## cubic CdS (cadmium(II) sulfide) in F4̄3m, No. 216, decohesion between adjacent (110) planes
DFT-r2SCAN results
remark: this method missed its lab check; leaves out plastic flow and lattice trapping
mode I critical stress intensity factor from the Griffith criterion, minimized over crack-front directions: 0.214 MPa m^0.5
Griffith fracture toughness K_Ic (max. over crack front orientations): 0.238 MPa m^0.5